reaction Ru(C6H6)(chd)* + O* → Ru(cyclo[CCHCHCHCHCH])(chd)* + OH* on Ru(0001), chd: 1,3-cyclohexadiene
functional: optB88-vdW//rev-vdW-DF2
remark: this method puts whole depositions too far uphill
reaction energy (each species adsorbed separately): -1.73 eV

Si0.5Ge0.5(100)(2×1) with one Cl per dimer atom, etch step (*Si)GeCl3 + *Si-Cl → *Si-*Si + GeCl4(g), where the two that stay were already bonded before the step (GeCl4 leaving, with a neighbour's Cl; once the site has reacted with 2 Cl2), four-coordinate germanium site, initial bond distances 2.17, 2.17 and 2.17 Å to chlorine and 2.52 Å to silicon, 1.22 nm² cell
functional: RPBE//r2SCAN+rVV10
remark: not checked against measurements; includes the strain of a crowded layer; one random arrangement of the alloy
reaction energy (to the separated products, at the best site found): -2.23 eV
reaction energy (to the adsorbed products, before desorption): -1.61 eV

the reaction MoOF* → MoF* + O* on Mo(111)
functional: r2SCAN+rVV10//rev-vdW-DF2
remark: this method puts whole depositions too far uphill
reaction energy (each species adsorbed separately): 0.18 eV

methylated amorphous SiO2 with 2.8 Si-CH3/nm² and 1.4 OH/nm² (model of SiOCH), reaction OH* + OctSH → C8H17S* + H2O (OctSH = 1-octanethiol), 2.90 nm² of surface per supercell
functional: r2SCAN+rVV10
remark: not checked against measurements; one patch of a glass that a learned potential made; the slab may have a lower form
reaction energy (from the separated reactants to the adsorbed products): -0.08 eV
reaction energy (from the separated reactants to the separated products): 0.14 eV
desorption energy of the gaseous product: 0.22 eV

elementary step BH2OC(CH3)(CHC(CH3)(O))(ads) → acac(ads) + BH2(ads) on the Cu(111) surface, acac: acetylacetonate
functional: rev-vdW-DF2
remark: not checked against measurements
reaction energy (each species adsorbed separately): 0.83 eV

amorphous Al2O3 with 7.2 OH per nm², reaction [C4H10O3Si]H* + MoO2Cl2 → [C4H10O3Si]MoO2Cl* + HCl at a full inhibitor layer of butyltrihydroxysilane (bound by Si(nBu)(OH)3 + OH* → SiC4H11O3* + H2O; 3.6 per nm²), less one molecule per cell,, 1.11 nm² cell
functional: ωB97M-V//r2SCAN+rVV10
remark: not checked against measurements; one patch of a glass that a learned potential made; the reference layer relaxed to a lower form; the separated products may be too high; the slab has a lower form
reaction energy (from the separated reactants to the separated products): -0.05 eV

reaction Rh(CH2CHCHCH2)(Cp)* + O* → Rh(cyclo[CCHCHCHCH])(CH2CHCHCH2)* + OH* on Rh(211)
functional: r2SCAN+rVV10//rev-vdW-DF2
remark: this method puts whole depositions too far uphill; the slab's lower magnetic state isn't used
reaction energy (each species adsorbed separately): -1.20 eV

reaction C2* → 2 C* on Si-terminated hexagonal MoSi2(10-11)
functional: optB88-vdW//rev-vdW-DF2
remark: not checked against measurements
reaction energy (each species adsorbed separately): -0.54 eV

amorphous HfO2 with 6.7 OH per nm², reaction O-H* + Hf(MeCp)2Me2 → O-Hf(MeCp)2Me* + CH4 (Hf(MeCp)2Me2 = dimethylbis(methylcyclopentadienyl)hafnium) at a full inhibitor layer of acetic acid (bound by AcOH + OH* → C2H3O2* + H2O; 6.7 per nm²), less one molecule per cell,, 1.19 nm² cell
functional: optB88-vdW//r2SCAN+rVV10
remark: not checked against measurements; a surface atom is drawn up, over an unknown barrier; one patch of a glass that a learned potential made
reaction energy (from the separated reactants to the adsorbed products): -2.01 eV
reaction energy (from the separated reactants to the separated products): -1.88 eV

bare TiN(100), reaction [C5H4N]* + Mo(PhEt)2 → [C5H4N]Mo(PhEt)* + PhEt (Mo(PhEt)2 = bis(ethylbenzene)molybdenum) at a full inhibitor layer of pyridine (bound by pyridine → C5H4N* + ½ H2; 4.5 per nm²), less one molecule per cell,, 1.78 nm² cell
functional: rev-vdW-DF2//r2SCAN+rVV10
remark: not checked against measurements; a spectator ligand has slipped on or left its metal; a structure isn't fully relaxed
reaction energy (from the separated reactants to the adsorbed products): 0.95 eV
reaction energy (from the separated reactants to the separated products): 1.53 eV

the reaction W((CH3)3CN)(N(CH3)2)2* → W((CH3)3CN)(N(CH3)2)* + N(CH3)2* on W(110)
functional: RPBE//rev-vdW-DF2
remark: this method puts whole depositions too far uphill
reaction energy (each species adsorbed separately): -0.62 eV

clean Si(111)-2×2 with adatoms, reaction SnH4(g) → SnH3* + H* (dissociative adsorption; SnH3 goes to the Si adatom and H to the Si rest atom) at an adatom and the nearest rest atom (bare Si and bare Si), 1.54 nm² cell
functional: RPBE//r2SCAN+rVV10
remark: not checked against measurements; other bonds change too; the product isn't quite the equation's
reaction energy (from the separated reactants to the product): -0.84 eV

bare WC(0001), ending in W, reaction Ru(EtCp)2 → C14H17Ru* + H* (by C-H scission; Ru(EtCp)2 = bis(ethylcyclopentadienyl)ruthenium) at a full inhibitor layer of aniline (bound by aniline → C6H6N* + ½ H2; 3.4 per nm²), 0.88 nm² cell
functional: r2SCAN+rVV10
remark: not checked against measurements; other bonds change too
reaction energy (from the separated reactants to the adsorbed products): -0.15 eV

dissociation of adsorbed CH2OH into adsorbed CH2 and OH on the Si-terminated C54 TiSi2(111) surface
functional: RPBE//rev-vdW-DF2
remark: not checked against measurements
reaction energy (each species adsorbed separately): -0.92 eV

CCHCH2CHCCHCH2CO* → CCHCH2CHCCCH2CO* + H* on Ir(111)
functional: optB88-vdW//rev-vdW-DF2
remark: not checked against measurements
reaction energy (each species adsorbed separately): -0.03 eV

scission of C2H2* into CHC* and H* on the (011) face of IrSi terminated by Si (axes b < a < c)
functional: RPBE//rev-vdW-DF2
remark: not checked against measurements
reaction energy (each species adsorbed separately): 0.63 eV